Simulation summary

Compound & Space group & System & Theory & Electron work function [eV] \\
\hline
RuBa$_{3}$N$_{3}$(0001) surface & P6$_{3}$/m & 5.5 Å film & DFT-r2SCAN & 2.25 \\